DFT results

Calculations on the Ni-Cu compound Ni3Cu2 in R-3m with r2SCAN yield a total magnetic moment per atom of 0.35 Bohr magnetons per atom.
With r2SCAN+U+rVV10, we obtain for strontium manganese indium bromide (SrMnInBr5) in C2/c a formation energy relative to the convex hull of 89 meV atom⁻¹ and a theoretical density of 3.81 g/cm³.
Calculations on Na3Sr2YbBiAs2 in Amm2 with r2SCAN+rVV10 yield a reflectivity at 450 nm of 39 %, a reflectivity at 550 nm of 34 %, a reflectivity at 633 nm of 32 % and a reflectivity at 650 nm of 31 %.
With HSE06, we obtain for RbBa3SbO6 in R-3c a calculated minimum direct band gap of 4.28 eV, a calculated SOC-corrected band gap of 4.26 eV and a calculated direct band gap with SOC of 4.26 eV.
With r2SCAN shifted to the HSE06 gap, we obtain for MgTe6O13 in R-3 an ordinary-ray index of refraction at a wavelength of 589 nm of 2.27 and a refractive index n_c at 589 nm of 2.17.
Calculations on Ni4CuIn in F-43m with r2SCAN yield a total magnetic moment per atom of 0.20 Bohr magnetons per atom.
With r2SCAN+rVV10, we obtain for AsSeI in P21/c a hole effective mass at 10° from the a* axis of 1.5 m_e, an effective hole mass parallel to b of 1.6 m_e and a hole effective mass at 10° from the c axis of 7.9 m_e.
Calculations on calcium palladium phosphide (Ca3PdP2) in Pnma with r2SCAN yield a first-neighbor distance r(Pd–P) of 2.50 Å and a first-neighbor distance r(Ca–Pd) of 2.87 Å.
Calculations on the Au-In-Bi compound Au9InBi2 in P-1 with r2SCAN yield an average Bader volume of Au of 20.5 Å³, an average Bader volume of In of 17.5 Å³ and an average Bader volume of Bi of 23.2 Å³.
With r2SCAN+rVV10, we obtain for RbTlOsCl6 in C2 a first-neighbor distance r(Os–Cl) of 2.30 Å, a first-neighbor distance r(Tl–Cl) of 3.00 Å and a first-neighbor distance r(Rb–Cl) of 3.15 Å.
Calculations on Ti4CuC2 in Cmcm with r2SCAN yield a stiffness matrix element C44 of 86.0 GPa, a stiffness matrix element C55 of 112 GPa and a stiffness matrix element C66 of 144 GPa.
Calculations on the Ca-Ir-Al compound Ca3Ir4Al7 in C2/m with r2SCAN yield an E_form of -0.71 eV atom⁻¹.
With r2SCAN, we obtain for LaPdGa3 in I4mm an average Bader volume of La of 22.6 Å³, an average Bader volume of Pd of 22.3 Å³ and an average Bader volume of Ga of 18.4 Å³.
Calculations on the Y-Ir-Al compound Y3Ir3Al in Cmcm with r2SCAN yield an EFG tensor eigenvalue V_zz for Al of 4.96 ×10²¹ V/m², an EFG asymmetry (Al) of 0.39, an Al quadrupolar coupling constant C_Q (absolute value) of 17.6 MHz and an Al NQR frequency ν_NQR (highest line) of 5.12 MHz.
With r2SCAN, we obtain for cesium magnesium zinc fluoride (Cs2MgZnF6) in R-3m an EFG tensor eigenvalue V_zz for Mg of -0.016 ×10²¹ V/m², an EFG asymmetry (Mg) of 0.00, a Mg quadrupolar coupling constant C_Q (absolute value) of 0.075 MHz and a Mg NQR frequency ν_NQR (highest line) of 0.022 MHz.
With r2SCAN+rVV10, we obtain for RhSeCl in P3m1 a number of electrons in occupied 4d states per Rh atom of 7.9, an occupied Rh 4d band center relative to the valence band maximum of -2.19 eV, a number of electrons in occupied 4p states per Se atom of 4.1, an occupied Se 4p band center relative to the valence band maximum of -3.32 eV, a number of electrons in occupied 3p states per Cl atom of 5.4 and an occupied Cl 3p band center relative to the valence band maximum of -3.80 eV.
Calculations on VRh8Pt2 in P-1 with r2SCAN yield an average Bader volume of V of 9.1 Å³, an average Bader volume of Rh of 14.0 Å³ and an average Bader volume of Pt of 15.9 Å³.
With r2SCAN, we obtain for yttrium niobium germanide (Y2Nb3Ge4) in P21/c a worst-axis resistivity scaling figure of merit ρ_0 × λ of 31.2 ×10⁻¹⁶ Ω m².
Calculations on Hf6FeSn2 in P-62m with r2SCAN yield a total magnetic moment per atom of 0.10 Bohr magnetons per atom.
Calculations on sodium barium plutonium oxide (NaBa2PuO6) in Fm-3m with r2SCAN shifted to the HSE06 gap yield a threshold energy for direct absorption of 10 per micrometer of 3.61 eV, a direct contribution to the absorption coefficient at 589 nm of 0.00 per μm and a maximum theoretical PV efficiency for a 0.5-micrometer-thick absorber (direct absorption only) of 1.2 %.
With r2SCAN+U shifted to the HSE06 gap, we obtain for sodium uranate(V) in R3c a threshold energy for direct absorption of 1 per micrometer of 4.94 eV, a calculated onset–gap separation (E_onset − E_gap) of 1.14 eV, a threshold energy for direct absorption of 10 per micrometer of 5.22 eV, a direct contribution to the absorption coefficient at 589 nm of 0.00 per μm and a maximum theoretical PV efficiency for a 0.5-micrometer-thick absorber (direct absorption only) of 0.0 %.
Calculations on the Mössbauer hyperfine parameters of 237Np in thallium calcium neptunium selenide (Tl3Ca2NpSe6) in C2/m with r2SCAN+rVV10 yield a Np isomer shift relative to NpAl2 of -13 mm/s.
Calculations on the Sc-Mg-Pd compound Sc2Mg2Pd3 in R-3m with r2SCAN yield an ε′(633 nm) of -8.5 and an ε″(633 nm) of 12.
Calculations on lanthanum copper zinc silicide (La2Cu4ZnSi3) in P-4m2 with HSE06 yield a calculated electronic band gap of 0.00 eV.
Calculations on silver bismuth molybdenum oxide (AgBiMo2O8) in I-4m2 with r2SCAN yield an average Bader volume of Ag of 17.4 Å³, an average Bader volume of Bi of 16.7 Å³, an average Bader volume of Mo of 11.0 Å³ and an average Bader volume of O of 16.0 Å³.
With r2SCAN+rVV10, we obtain for lanthanum yttrium telluride (LaYTe3) in Cmcm a stiffness matrix element C44 of 10.7 GPa, a stiffness matrix element C55 of 24.8 GPa and a stiffness matrix element C66 of 35.0 GPa.
With r2SCAN, we obtain for Ca3Ni2Sn3 in Cmcm a first-neighbor distance r(Ni–Sn) of 2.56 Å, a first-neighbor distance r(Ca–Sn) of 3.14 Å and a first-neighbor distance r(Ca–Ni) of 3.18 Å.
Calculations on ZnAlON in Pmc21 with r2SCAN yield an E(VB) − E(VB−1) of 0.28 eV.
Calculations on KRhO2 in P63/mmc with r2SCAN yield a V/N of 12.6 Å^3/atom.
With r2SCAN+SOC, we obtain for Rb4PdSi2O7 in P-1 a valence-band spin-splitting energy of 0.00 meV, a valence-band spin-splitting strength α_v of 0.00 eV Å, a conduction-band spin splitting of 0.00 meV and a conduction-band spin-splitting coefficient α of 0.00 eV Å.
With HSE06, we obtain for cesium sodium plutonium fluoride (CsNa2PuF6) in R3 a calculated electronic band gap of 3.78 eV.
With r2SCAN, we obtain for Ca4RhSn8 in Pmm2 a PDOS(E_F) of calcium 3d orbitals per eV per atom of Ca of 0.39, a PDOS(E_F) of rhodium 4d orbitals per eV per atom of Rh of 0.52, a PDOS(E_F) of tin 5s orbitals per eV per atom of Sn of 0.061 and a PDOS(E_F) of tin 5p orbitals per eV per atom of Sn of 0.45.